Computed values

1. reaction 6 MoF5(g) → Mo(s) + 5 MoF6(g): CCSD(T) with measured sublimation enthalpies ΔH_rxn(298 K) -1.30 eV
2. reaction Cu(hfac)(cod)(g) + 11/4 O2(g) → Cu(s) + cod(g) + 5/4 CF4(g) + 15/4 CO2(g) + HF(g), cod: 1,5-cyclooctadiene, hfac: hexafluoroacetylacetonate: ωB97M(2) with measured sublimation enthalpies (remark: the same calculation in ωB97M-V missed its lab check) ΔH_rxn(298 K) -12.97 eV
3. reaction W((CH3)3CN)2(N(CH3)2)2(g) + 24 N2O(g) → W(s) + 12 CO2(g) + 15 H2(g) + 26 N2(g): ωB97M(2) with measured sublimation enthalpies (remark: the same calculation in ωB97M-V missed its lab check) ΔH_rxn(298 K) -66.66 eV
4. the reaction MoH2Cp2(g) + 2 SiH4(g) → MoSi2(s) + CpH(g) + 5/2 C2H2(g) + 9/2 H2(g): CCSD(T) with measured sublimation enthalpies and rev-vdW-DF2's formation energy of the solid ΔH_rxn(298 K) 2.50 eV
5. reaction Ru(dmbd)(CO)3(g) + 17/3 O3(g) → Ru(s) + 6 CO2(g) + 3 CO(g) + 5 H2O(g), dmbd: 2,3-dimethylbutadiene: ωB97M(2) with measured sublimation enthalpies (remark: the same calculation in ωB97M-V missed its lab check) ΔH_rxn(298 K) -44.98 eV
6. reaction 2 NiCp(NO)(g) + 15/2 Al(CH3)2Cl(g) → Ni2Al3(s) + 2 AlCp(g) + 5/2 AlCl3(g) + 2 CO(g) + 3 H2(g) + N2(g) + 13 CH3(g): CCSD(T) with measured sublimation enthalpies and rev-vdW-DF2's formation energy of the solid ΔH_rxn(298 K) 19.46 eV
7. reaction Ru(dmbd)(CO)3(g) + 6 AlH3(N(CH3)3)(g) → RuAl6(s) + 6 N(CH3)3(g) + 2 CH3CHCH2(g) + 3 CO(g) + 8 H2(g), dmbd: 2,3-dimethylbutadiene: CCSD(T) with measured sublimation enthalpies and rev-vdW-DF2's formation energy of the solid ΔH_rxn(298 K) 0.25 eV
8. reaction NiCp(NO)(g) + SiCl4(g) + 5 H2(g) → NiSi(s) + CpH(g) + 4 HCl(g) + NH3(g) + H2O(g): ωB97M-V with measured sublimation enthalpies and rev-vdW-DF2's formation energy of the solid (remark: this method missed its lab check) ΔH_rxn(298 K) -2.55 eV
9. reaction Ni(acac)2(g) + 8 H2O2(g) → Ni(s) + 10 CO2(g) + 15 H2(g), acac: acetylacetonate: CCSD(T) with measured sublimation enthalpies ΔH_rxn(298 K) -21.50 eV
10. reaction Ir(hfac)(CO)2(g) + 3 CH3OH(g) → Ir(s) + 3/2 C2H2(g) + 7 CO(g) + 2 H2(g) + 6 HF(g), hfac: hexafluoroacetylacetonate: ωB97M(2) with measured sublimation enthalpies (remark: the same calculation in ωB97M-V missed its lab check) ΔH_rxn(298 K) 5.28 eV
11. formation of solid TiSi₂ from gaseous Ti(N(CH₃)₂)4 and 2 SiH₄ with 4 HCN, 6 H₂ and 4 CH₄ as gaseous by-products: ωB97M-V with measured sublimation enthalpies and rev-vdW-DF2's formation energy of the solid (remark: this method missed its lab check) ΔH_rxn(298 K) 2.72 eV
12. reaction Pt(CH3)3Cp(g) + 16 N2O(g) → Pt(s) + 8 CO2(g) + 7 H2(g) + 16 N2(g): CCSD(T) with measured sublimation enthalpies ΔH_rxn(298 K) -49.13 eV
13. the reaction Rh(hfac)(CO)2(g) + 3/4 Al(CH3)3(g) → Rh(s) + 3/4 Al(hfac)(CH3)2(g) + 1/2 CF3CHO(g) + 1/2 C2H4(g) + 2 CO(g), hfac: hexafluoroacetylacetonate: CCSD(T) with measured sublimation enthalpies ΔH_rxn(298 K) -0.51 eV